Computed values

Calculations on NbSn2 (Fddd) with r²SCAN+rVV10 yield a density of states within about 0.4 eV of the Fermi level of 0.502 states/eV per atom. Calculations on MoN (P6_3/mmc) with DFT (PBE) yield a density of states within about 0.4 eV of the Fermi level of 0.422 states/eV per atom. With RPBE, we obtain for neutral Mo on the Cu site (MoCu) (6-fold site) in MoSnCu2S6 (R3) (30 atoms per supercell) a density of states within about 0.4 eV of the Fermi level of 0.440 states/eV per atom. With DFT (PBE), we obtain for neutral Ta on the W site (TaW) in WTaSi4 (Cmmm) (36 atoms per supercell) a density of states within about 0.4 eV of the Fermi level of 0.240 states/eV per atom. With DFT (PBE), we obtain for the neutral Co vacancy (Vac_Co) in A15 CoV3 (32 atoms per supercell) a density of states within about 0.4 eV of the Fermi level of 1.087 states/eV per atom. With DFT (PBEsol), we obtain for Mg on the Na site (MgNa) in AlNaSi (P4/nmm) (12.5% Mg substitution) a density of states within about 0.4 eV of the Fermi level of 0.198 states/eV per atom. With LAK, we obtain for Cd on the Ga site (CdGa) (next to 1 P and 3 Sb) in ordered GaP0.5Sb0.5 (R3m) (25% Cd substitution) a density of states within about 0.4 eV of the Fermi level of 0.167 states/eV per atom. Calculations on AlTi2N (P6_3/mmc) with RPBE yield a density of states within about 0.4 eV of the Fermi level of 0.445 states/eV per atom. With DFT (PBE), we obtain for the neutral Nb vacancy (VNb) in ordered Ta0.5Nb0.5Al3 (P4/mmm) (32 atoms per supercell) a density of states within about 0.4 eV of the Fermi level of 0.254 states/eV per atom. Calculations on Ti on the Zr site (TiZr) in Nb2ZrCN2 (C2/m) (on 1 of 5 sublattice sites) with DFT (PBEsol) yield a density of states within about 0.4 eV of the Fermi level of 0.404 states/eV per atom. With DFT (PBE), we obtain for neutral Ti on the Ta site (TiTa) in TaTiSi4 (F222) (36 atoms per supercell) a density of states within about 0.4 eV of the Fermi level of 0.274 states/eV per atom. Calculations on Au substituting for Cu in NiCuAl3 (P-3m1) (1 in 6) with DFT (PBEsol) yield a density of states within about 0.4 eV of the Fermi level of 0.207 states/eV per atom.